Computed values

r2SCAN meta-GGA gives Zn2GeSiN4 (space group I-4) (at 300 K) a phonon frequency below which 50% of the heat is carried of 75 cm⁻¹ and a phonon frequency below which 90% of the heat is carried of 133 cm⁻¹.

r2SCAN+rVV10 gives monoclinic HfS₃ (space group #11) (evaluated at temperature T = 600 K) a phonon frequency below which 50% of the heat is carried of 54 cm⁻¹ and a phonon frequency below which 90% of the heat is carried of 135 cm⁻¹.

r2SCAN+U gives hexagonal Fe₄BaO₇ (space group #176) (evaluated at temperature T = 300 K) a phonon frequency below which 50% of the heat is carried of 52 cm⁻¹ and a phonon frequency below which 90% of the heat is carried of 226 cm⁻¹.

r2SCAN meta-GGA predicts that triclinic CuGeF₆ (space group #2) (evaluated at temperature T = 300 K) has a phonon frequency below which 50% of the heat is carried of 68 cm⁻¹ and a phonon frequency below which 90% of the heat is carried of 253 cm⁻¹.